| Crystal | Symmetry | Theory | Volume per atom [Å³ per atom] |
|---|---|---|---|
| rhombohedral BaAu₂In | R3̄m | PBEsol | 26.8 |